DFT results

formula & symmetry & functional & bulk elastic modulus [GPa] \\
\hline
TaIrAl & P-62m & r²SCAN & 235 \\